{"formula": "Ta2Nb4C3N3", "sg": "#6", "case": "periodic 1/1 multilayer", "xc": "MACE-MPA-0 (machine-learned potential)", "Voigt–Reuss–Hill shear modulus [GPa]": 115.3, "Hill-averaged Young's modulus [GPa]": 309.6}